Calculated properties

We ran ωB97X-D3(BJ) on gaseous ZrBr4 (name: zirconium tetrabromide) and found that its Zr-Br distance (center to ligand) is 2.452 Å, its smallest Br-Zr-Br angle is 109 degrees and its largest Br-Zr-Br angle is 110 degrees.